Calculated properties

Within AM05, Cs2MoOBr5 [I4mm] (-1.5% biaxial strain in the (001) plane) is found to have a net magnetic moment μ of 0.11 Bohr magnetons per atom.
Within PBEsol+SOC, Cu5Co [P4/mmm, No. 123] (fixed CoPt5 cell) is found to have a net magnetic moment μ of 0.31 Bohr magnetons per atom.
Within LDA (VWN), MnFe [Pm-3m, No. 221] is found to have a net magnetic moment μ of 1.60 Bohr magnetons per atom.
Within DFT-PBEsol, CoFeTaSi [F-43m, No. 216] is found to have a net magnetic moment μ of 0.50 Bohr magnetons per atom.
Within vdW-DF-C09, CrSc2N3 [I4/mmm, No. 139] (remark: not the ground state) is found to have a net magnetic moment μ of 0.46 Bohr magnetons per atom.
InVO2 [R-3m, No. 166] was studied in PBEsol+SOC, where its net magnetic moment μ equals 0.44 Bohr magnetons per atom.
Within DFT (r2SCAN), MnFe2In3 [Cmmm] is found to have a net magnetic moment μ of 0.00 Bohr magnetons per atom.
TaCo5 [Cmmm] was studied in rVV10, where its net magnetic moment μ equals 0.81 Bohr magnetons per atom.
Within optB88-vdW, Ni7Ge [Fm-3m, No. 225] (ε_biax = +3.6% in the (001) plane, all other strains zero) is found to have a net magnetic moment μ of 0.32 Bohr magnetons per atom.
Within LDA (VWN), Pt2VS3Se3 [P3m1, No. 156] is found to have a net magnetic moment μ of 0.13 Bohr magnetons per atom.
Within WC, MnCuGa [P63/mmc] is found to have a net magnetic moment μ of 0.94 Bohr magnetons per atom.
Within DFT-PBEsol, VO2 [P63mc] is found to have a net magnetic moment μ of 0.33 Bohr magnetons per atom.
Within HISS, AlMo2Sb3 [P-4m2, No. 115] is found to have a net magnetic moment μ of 0.30 Bohr magnetons per atom.
HfGd3O [P-4m2, No. 115] was studied in DFT-PBEsol, where its net magnetic moment μ equals 0.00 Bohr magnetons per atom.
MnPdSrGe2 [F222, No. 22] was studied in OFR2, where its net magnetic moment μ equals 0.66 Bohr magnetons per atom.
Mn2LaSbAs [Cmcm, No. 63] was studied in DFT (r2SCAN), where its net magnetic moment μ equals 1.66 Bohr magnetons per atom.